Calculated properties

We ran GFN1-xTB (tight binding) on CuPt-ordered In0.5Ga0.5P in R3m and found that its cell volume per atom is 24 Å^3/atom.